formula; space group; functional; result
Ga2Al2P3Sb; Cmm2; GFN1-xTB (tight binding); "shear modulus (Hill average) 32.67 GPa; Young's modulus (Hill average) 84.74 GPa; highest zone-centre vibration of the computed cell 376.6 cm⁻¹; Poisson's ratio (Hill average) 0.297; Vickers hardness (empirical estimate) 4.933 GPa; longitudinal speed of sound in a polycrystal 5.530 km/s"
Hg3S2Te; P3m1; PBEsol; "shear modulus (Hill average) 13.55 GPa; Young's modulus (Hill average) 37.35 GPa; elastic constant C11 73.84 GPa; elastic constant C12 40.74 GPa; elastic constant C13 36.80 GPa; elastic constant C33 84.69 GPa"